Simulation summary

[DFT (r2SCAN)] monoclinic Rb2Hf5TaN9 (space group Cm, no. 8): calculated least direct gap = 2.36 eV
[DFT (r2SCAN)] Zn3Ge5Re4O6N10 (space group R3m), (11-20) surface: surface energy = 2.0 J/m2
[r2SCAN+rVV10] LiZnI3 (space group P1): shear modulus = 7 GPa, Young's modulus = 17 GPa
[r2SCAN+rVV10] trigonal ordered HfTe0.5S1.5 (space group P-3m1, no. 164): net magnetic moment = 0.0 μB/atom
[an estimate of Ce³⁺'s light (r2SCAN+U ΔSCF and a learned potential's force constants)] orthorhombic CaTh(PO4)2 (space group Pnma, no. 62): estimated Stokes shift of Ce³⁺ = 0.12 eV, estimated width of each of Ce³⁺'s two emission bands at 300 K = 144 meV
[r2SCANh] trigonal Ba7Al2Se9 (space group P312, no. 149): formation energy = -2.0 eV/atom
[DFT (r2SCAN)] rhombohedral RbCu3Al4O8 (space group R-3m, no. 166): shear modulus = 85 GPa, Young's modulus = 218 GPa
[rev-vdW-DF2] monoclinic Ga4O5F2 (space group C2/m, no. 12): net magnetic moment = 0.0 μB/atom
[DFT (r2SCAN)] monoclinic Pd5Tl3 (space group C2/c, no. 15), (010)-oriented surface: work function = 4.2 eV
[DFT (r2SCAN)] Na3Be2ZnP3 (space group P-62m), (10-11) surface: surface energy = 0.7 J/m2
[r2SCAN+rVV10] rhombohedral GaAl3Te5 (space group R32, no. 155): density = 4.72 g/cm³, energy above competing phases = 33 meV/atom, cohesive energy = 3.42 eV/atom
[DFT (r2SCAN)] rhombohedral CaLaBiHfO6 (space group R3, no. 146), (01-12)-oriented surface: surface energy = 0.8 J/m2
[DFT (r2SCAN)] hexagonal Hf5GaGe3 (space group P6_3/mcm, no. 193): formation energy = -0.7 eV/atom
[DFT (PBEsol)] orthorhombic BaGeN2 (space group Cmce, no. 64): bulk modulus = 95 GPa
[DFT (r2SCAN)] Y5Ni2Sb (space group I4/mcm): calculated band gap = 0.0 eV
[DFT (r2SCAN)] Mn2C (space group Pnnm): shear modulus = 80 GPa, Young's modulus = 202 GPa